Calculated properties

compound	space group	case	method	remark	result
rhombohedral Au1 Mg5	R32	-	GGA-PBEsol	-	density of states within about 0.2 eV of the Fermi level 0.310 states/eV per atom
trigonal Al2 Cu1	P$\bar{3}$m1	-1% biaxial strain in the (0001) plane	GGA-PBEsol	-	density of states within about 0.2 eV of the Fermi level 0.220 states/eV per atom; mean Fermi velocity 10.80 10⁵ m/s; energy relative to the unstrained cell 1.938 meV/atom; mean in-plane stress, positive in tension -2.106 GPa
tetragonal Cu2 Ni1 Zn1	P4/mmm	-	GGA-PBEsol	-	density of states within about 0.2 eV of the Fermi level 0.280 states/eV per atom
rhombohedral Ge1 Hf1 N1 Zr1	R3m	+3% uniaxial strain along [0001]	DFT-LDA	-	density of states within about 0.2 eV of the Fermi level 0.378 states/eV per atom; mean Fermi velocity 6.606 10⁵ m/s
orthorhombic ordered W$_{0.5}$Mo$_{0.5}$N	Pmm2	-1.5% uniaxial strain along [001]	GGA-PBEsol	-	density of states within about 0.2 eV of the Fermi level 0.522 states/eV per atom; mean Fermi velocity 5.461 10⁵ m/s
tetragonal Ag2 Sc1	I4/mmm	-	GGA-PBEsol	-	density of states within about 0.2 eV of the Fermi level 0.394 states/eV per atom; mean Fermi velocity 5.187 10⁵ m/s; Drude plasma energy (mean over directions) 4.374 eV; Drude plasma energy (in the basal plane) 4.501 eV; Drude plasma energy (along c) 4.107 eV; resistivity times mean free path, ρλ (mean over directions) 15.93 10⁻¹⁶ Ω m²
tetragonal dimolybdenum nitride	-	-	PBE+rVV10L	-	density of states within about 0.2 eV of the Fermi level 0.683 states/eV per atom
trigonal Al2 Zn1	P$\bar{3}$m1	-	GGA-PBE	-	density of states within about 0.2 eV of the Fermi level 0.346 states/eV per atom; mean Fermi velocity 12.82 10⁵ m/s
hexagonal Co6 Mo1 Ta1	P$\bar{6}$m2	-2.25% biaxial strain in the (0001) plane, other dimensions held	r²SCAN	-	density of states within about 0.2 eV of the Fermi level 0.861 states/eV per atom; energy relative to the unstrained cell 26.12 meV/atom; mean in-plane stress, positive in tension -17.33 GPa
epsilon-Ag$_3$Sn	Pmmn	+1.6% biaxial strain in the (001) plane, other dimensions held	GGA-PBEsol	doubtful: the k-mesh, or the interpolation on it, may be too coarse	density of states within about 0.2 eV of the Fermi level 0.258 states/eV per atom
trigonal B1 Ge2 Nb1	P3m1	on the lattice of VBGe2	GGA-PBEsol	-	density of states within about 0.2 eV of the Fermi level 0.065 states/eV per atom
Fe2SeTe	P4/nmm	+2% uniaxial strain along [110]	PBE+D3(BJ)	-	density of states within about 0.2 eV of the Fermi level 0.733 states/eV per atom; spin polarisation near the Fermi level 20.33 %; largest spin moment on one atom 1.874 μB; energy relative to the unstrained cell 3.206 meV/atom; uniaxial stress, positive in tension 2.613 GPa
orthorhombic Nb1 O4 W1	Cmmm	at 6 GPa	LDA (VWN)	-	density of states within about 0.2 eV of the Fermi level 0.472 states/eV per atom
trigonal Co1 Ir1 Pt1 Si6	P3m1	at 4.5 GPa	SCAN	-	density of states within about 0.2 eV of the Fermi level 0.224 states/eV per atom
NaCl-type lanthanum monosulphide	-	-	r2SCAN+rVV10	-	density of states within about 0.2 eV of the Fermi level 0.537 states/eV per atom; mean Fermi velocity 7.452 10⁵ m/s
ScNbFe4	F-43m	-	GGA-PBE	-	density of states within about 0.2 eV of the Fermi level 0.848 states/eV per atom; spin polarisation near the Fermi level -14.93 %; largest spin moment on one atom 1.762 μB
ferrous selenide	-	two-dimensional structure, -1.5% biaxial strain in its plane	PW91+SOC	doubtful	density of states within about 0.2 eV of the Fermi level 0.741 states/eV per atom
hexagonal Hf1 Ni2 Sb1	P6$_3$/mmc	-	WC	-	density of states within about 0.2 eV of the Fermi level 0.696 states/eV per atom
orthorhombic Co1 Fe2	Fmmm	-	AM05	-	density of states within about 0.2 eV of the Fermi level 0.792 states/eV per atom; mean Fermi velocity 3.491 10⁵ m/s; spin polarisation near the Fermi level -31.21 %; largest spin moment on one atom 2.480 μB
tetragonal Co2 Rh1 Ta1	P4/mmm	-	r2SCAN+rVV10	-	density of states within about 0.2 eV of the Fermi level 0.656 states/eV per atom; mean Fermi velocity 3.495 10⁵ m/s
cubic Mo2 Rh1	Fm$\bar{3}$m	-	GGA-PBE	-	density of states within about 0.2 eV of the Fermi level 1.185 states/eV per atom; mean Fermi velocity 3.560 10⁵ m/s
orthorhombic B2 Co1 Fe1	Amm2	-2% uniaxial strain along [100]	DFT-LDA	-	density of states within about 0.2 eV of the Fermi level 0.645 states/eV per atom; mean Fermi velocity 2.100 10⁵ m/s; spin polarisation near the Fermi level -32.96 %; largest spin moment on one atom 0.916 μB
PtBi2	P-3m1	-	r²SCAN	-	density of states within about 0.2 eV of the Fermi level 0.572 states/eV per atom; mean Fermi velocity 8.684 10⁵ m/s; energy relative to the P31m structure 1.370 meV/atom
orthorhombic ordered AgIn$_{0.5}$Al$_{1.5}$	Fmm2	-	optB88-vdW	-	density of states within about 0.2 eV of the Fermi level 0.377 states/eV per atom